{"formula": "palladium", "sg": "Fm-3m, No. 225", "case": "point defect I_i, p(I2) = 1 bar, compound formation neglected", "xc": "r2SCAN+rVV10 on rescaled r2SCAN geometries", "remark": "not checked against measurements; run without spin, though r2SCAN would give the crystal moments; the small cell strains the interstitial, raising its energy", "log10 of the iodine solubility (atoms per host atom) at 100 °C": -60.5, "log10 of the iodine solubility (atoms per host atom) at 400 °C": -35.4, "log10 of the iodine solubility (atoms per host atom) at 800 °C": -23.7}